DFT results

We ran rev-vdW-DF2 on Rh3Y2LaC6 (space group C2, #5) (remark: doubtful: it includes the strain energy of another functional's geometry) and found that its mixing energy relative to YRhC2 and LaRhC2 in the Amm2 structure is 18.87 meV/atom.